PbTiBa2O6 (space group P4/mmm) by DFT (PBEsol) -> E_form -2.5 eV/atom